DFT results

GaAlB2As4 in Cm; DFT-PBEsol; orientationally averaged effective hole mass (harmonic average) 0.187 m₀; Voigt–Reuss–Hill shear modulus 65.79 GPa; VRH Young's modulus 160.7 GPa; Poisson's ratio (Hill) 0.221; Vickers hardness (empirical model) 9.934 GPa
Ba1 La2 Mg1 O5 in Immm, No. 71; r2SCAN+D3(BJ)-ATM; orientationally averaged effective hole mass (harmonic average) 2.036 m₀
Ge1 Na1 P1 in P6₃mc, No. 186; v2-sregTM; orientationally averaged effective hole mass (harmonic average) 0.435 m₀
Bi1 Cs2 P1 Sr2 in P4mm, No. 99; WC; orientationally averaged effective hole mass (harmonic average) 0.785 m₀
BaTiF6 in Cmme; DFT (r2SCAN) (remark: doubtful); orientationally averaged effective hole mass (harmonic average) 2.392 m₀
Ag2ZnSiSe2S2 in Pc; DFT (r2SCAN) (remark: doubtful); orientationally averaged effective hole mass (harmonic average) 0.972 m₀
Al2 As5 Ga1 In2 in I-4m2, No. 119; OFR2; orientationally averaged effective hole mass (harmonic average) 0.138 m₀
Ga3AlAsSb2P in Pm; HISS+SOC (remark: doubtful); orientationally averaged effective hole mass (harmonic average) 0.174 m₀
La5 Mo2 O12 Y1 in P1, No. 1; hybrid DFT (HSE06) (remark: not the ground state; doubtful); orientationally averaged effective hole mass (harmonic average) 3.522 m₀
La1 P1 Se1 Sr1 in R3m, No. 160; DFT (r2SCAN); orientationally averaged effective hole mass (harmonic average) 0.701 m₀
SbSeI in P63mc; SCAN+rVV10; orientationally averaged effective hole mass (harmonic average) 0.823 m₀
Hg1 Na2 S2 in I4/mmm, No. 139; DFT (r2SCAN) (remark: doubtful); orientationally averaged effective hole mass (harmonic average) 1.163 m₀
Ca1 Cd1 F4 in I4₁/amd, No. 141; AK13 (remark: doubtful); orientationally averaged effective hole mass (harmonic average) 3.574 m₀
Bi1 Br6 Na2 Tl1 in R3, No. 146; r2SCAN+D4; orientationally averaged effective hole mass (harmonic average) 0.952 m₀
Cs1 I3 K2 in P-3m1, No. 164; MGGAC; orientationally averaged effective hole mass (harmonic average) 1.519 m₀
Na1 O2 Rb1 Zn1 in C2/c, No. 15; DFT-PBEsol; orientationally averaged effective hole mass (harmonic average) 1.431 m₀; Voigt–Reuss–Hill shear modulus 14.92 GPa; VRH Young's modulus 41.15 GPa; Poisson's ratio (Hill) 0.380; longitudinal sound velocity vl (polycrystalline) 4.187 km s⁻¹